Calculated properties

formula & space group & case & functional & remark & result \\
\hline
Co1 Hf1 Si1 & P4/nmm & (100) facet, 9.2 Å thin film & HISS & - & electronic density of states near the Fermi level (within about 0.2 eV) 0.271 states/eV per atom \\
ZrHgS2 & R-3m & - & GW (G₀W₀@r²SCAN) & - & calculated E$_{g}$ (direct) 1.548 eV \\
Ca1 La1 S2 & - & slab cut parallel to the (110) plane, around 12 Å thick, {100} surface in the parent cubic setting, substitutional Sr on the outermost Ca sites & PBEsol+SOC & - & electronic density of states near the Fermi level (within about 0.2 eV) 0.356 states/eV per atom \\
Fr2WBr6 & - & (111) film, about 12 Å thick (on the ordered crystal's own axes), with I for the outermost Br & optB86b-vdW & - & electronic density of states near the Fermi level (within about 0.2 eV) 1.202 states/eV per atom \\
Ag1 Ga2 La2 & C2/m & neutral B interstitial (B$_{\mathrm{i}}$), 30-site supercell & HISS & - & electronic density of states near the Fermi level (within about 0.4 eV) 0.483 states/eV per atom \\
B2 Co2 Gd1 & - & slab cut parallel to the (101) plane, t ≈ 10 Å, outermost Co atoms replaced with Ir & r2SCAN & - & vacuum work function 5.13 eV \\
Ag1 Ga1 Zn2 & P4/mmm & Al-for-Zn substitution (Al$_{\mathrm{Zn}}$), sublattice concentration 1/16 & HSE06 & doubtful: the k-mesh, or the interpolation on it, may be too coarse & electronic density of states near the Fermi level (within about 0.4 eV) 0.245 states/eV per atom \\
Ca1 Fe1 O3 & Pnma & (100) facet, 5.3 Å thin film & PBEsol & - & magnetization M 0.80 μB per atom \\